Br on C's site in 3C-SiC (space group F-43m) (charge +1, no free-carrier scattering, 1e20 defects/cm³) was studied in HSE06 (partly with r2SCAN force constants) + T-matrix and Boltzmann transport (remark: the same calculation in r2SCAN missed its lab check on dopants that give free carriers; may not be converged in the phonon mesh; from a small supercell, whose images affect the defect strongly), where its lattice thermal conductivity at 300 K with defect scattering from the mass difference only equals 234 W/m-K.